Calculations on the reaction MoCl5 → MoCl4* + Cl* on amorphous SiO$_2$ with 4.1 OH per 100 Å² of surface (in-plane cell area 1.45 nm²) with optB88-vdW//r2SCAN+rVV10 (remark: r2SCAN+rVV10 missed its lab check on barriers; one patch of a glass that a learned potential made; the slab has a lower form) yield a ΔE‡ (from the adsorbed state) of 2.97 eV and an energy of the transition state with respect to the separated reactants of 1.79 eV. Calculations on the reaction ZnEt2 → ZnEt* + Et* (ZnEt2 = diethylzinc) at a full inhibitor layer of aniline (bound by aniline → C6H6N* + ½ H2; 2.6 per nm²), less one molecule per cell, on clean Mo(110) (in-plane cell area 1.54 nm²) with r2SCAN+rVV10 (remark: not checked against measurements; from a constrained structure, not a true saddle) yield an energy of the transition state with respect to the separated reactants of -1.74 eV, a ΔE‡ (from the adsorbed state) of 0.21 eV and a transition-state energy difference between the inhibited and uninhibited surfaces (inhibited − uninhibited, each at its best site) of 0.27 eV. With binary-encounter-Bethe (BEB) theory on Hartree-Fock orbitals with an ωB97M-V threshold, we obtain for gaseous BOI (name: iodooxoboron) (remark: not checked against measurements) a maximum total ionisation cross section by electron impact of 7.33 Å² and an E(σ$_{max}$) for electron-impact ionization of 69 eV. With LDA on r2SCAN+rVV10 geometries, we obtain for a freestanding ZrO$_2$ membrane with (111) faces and 2 cation layers, derived from the centrosymmetric Pbcn polymorph (indexed with a = 5.0 Å, b = 5.6 Å, c = 5.2 Å, no adsorbates) (remark: not checked against measurements) a parent bulk phase energy with the monoclinic (P21/c) bulk set to zero of 198.1 meV per cation.